PBEsol+DMFT predicts that NbSi in P213, No. 198 has a largest local d moment surviving at long times in the paramagnet of 0.098 μ_B, an instantaneous d-shell moment (maximum over sites) of 1.723 μ_B and a m*/m_band of 1.077. HSE06 predicts that the (100) surface of Cd4HgSeTe4 in Imm2 (9.1 Å film) has a calculated minimum direct band gap of 1.960 eV. HSE06 gives Vac(Ta)^{×} (site 3 of 3) in MoTa3 in I4/mmm, No. 139 (supercell of 32 atoms) a density of electronic states g(E) within roughly 0.4 eV on either side of the Fermi level of 0.866 states/eV per atom. r2SCAN+SOC predicts that the (10-10) facet of AlAg2Y3 in P-3m1, No. 164 (4.4 Å thick film) has an electron work function of 3.01 eV. HSE06 predicts that Zr(Ti) in AuRuTi2 in P4/mmm, No. 123 (substitution level 1/16) has a density of electronic states g(E) within roughly 0.4 eV on either side of the Fermi level of 0.601 states/eV per atom. r²SCAN predicts that B(i)^{×} in NbTaZr2N4 in P3m1, No. 156 (supercell of 32 atoms) has a maximum change in position of a host atom of 1.504 Å. r²SCAN gives Cr(Mn)^{×} in GaCr3Mn2S8 in R-3m, No. 166 (supercell of 28 atoms) a calculated highest occupied to lowest unoccupied eigenvalue gap of 0.000 eV. PET-OMAD-S (machine-learned potential) gives Vac(Pt)^{×} (site 3 of 4) in CuPt7Ca2P3 in I-4m2, No. 119 (26-atom cell, chemical potentials of the pure elements) an E_f of 1.43 eV. r²SCAN gives the (100) facet of MoZrN in P4/nmm, No. 129 (11.2 Å thick film) a nearest-neighbor distance averaged over all atoms of 2.172 Å, a slab thickness d between the centres of the outermost atoms of 9.490 Å and a minimum interatomic distance of 2.049 Å. PBEsol+DMFT gives Ag(Au) (next to 12 Au) in Au7Pd in Fm-3m, No. 225 (14.3% Ag doping) a largest local d moment surviving at long times in the paramagnet of 0.015 μ_B and an instantaneous d-shell moment (maximum over sites) of 0.601 μ_B. PET-OMat-S (machine-learned potential) predicts that the (110) surface of MoAl4 in I4/m (9.3 Å film) has a surface energy σ of 1.56 J m-2. HSE06 gives Sr substituting for Ba (next to 6 Au and 12 Pt) in Ba2Pt5Au5 in Pmmm (1 in 4) a density of electronic states g(E) within roughly 0.4 eV on either side of the Fermi level of 0.320 states/eV per atom.